First-principles data

HSE06 run on HfWO4 in I41md, (110) surface, 9.6 Å film finished: ionization energy = 4.69 eV
HISS run on K₂H₂FeOF₅ in C2/c finished: theoretical maximum gap around the Fermi energy = 6.253 eV, theoretical electronic gap between occupied and empty levels = 6.253 eV, maximum local spin moment = 4.298 μ_B
HSE06 run on Rb3TaS2Se2 in Fmm2, As substituting for S, 12.5% As finished: lattice parameter along the a axis = 10.48 angstrom, lattice parameter b = 12.82 angstrom, lattice constant c = 8.552 angstrom, avg. dopant–NN distance = 2.455 angstrom, volumetric strain based on volume per atom = 1.074 %
MACE-MPA-0 (machine-learned potential) run on PtRu₆Ta₅ in Immm finished: K0 = 271 GPa
AM05 run on LaScC in Pmmn finished: near-Fermi-level density of states (DOS, window half-width ≈ 0.4 eV) = 0.971 states/eV per atom
HSE06 run on AlNaP₂S₆ in Fdd2, neutral interstitial sodium, 40-atom simulation cell finished: theoretical maximum gap around the Fermi energy = 3.473 eV, theoretical electronic gap between occupied and empty levels = 0.000 eV
HSE06 run on ScZrZn2 in Fm-3m, (110) surface, 7.0 Å film finished: near-Fermi-level density of states (DOS, window half-width ≈ 0.2 eV) = 0.714 states/eV per atom
r2SCAN run on Ti5Ru4Zn in P4/mmm finished: mean atomic volume = 14.6 Å³/atom
HLE16 run on YAl3N4 in Pm-3m finished: theoretical band-gap energy = 1.96 eV
HSE06 run on nickel aluminate in I4₁/amd, zirconium replacing nickel, substituted fraction x = 1/4 finished: net spin magnetization integrated over the cell = 4 μ_B, maximum local spin moment = 1.456 μ_B
PBEsol+DMFT run on RhLaAsF in P4/nmm finished: largest persistent d-electron local moment in the paramagnet = 0.112 μ_B, largest instantaneous d-shell magnetic moment = 1.216 μ_B, m*/m_band = 1.111
PBEsol run on Re₃MnCa₂O₁₆ in Cm (remark: doubtful: it includes the strain energy of another functional's geometry) finished: heat of formation = -1.96 eV per atom